Calculated properties

| formula | symmetry | method | formation energy [eV per atom] |
|---|---|---|---|
| In2TeP | Imma | MACE-MPA-0 (machine-learned potential) | -0.08 |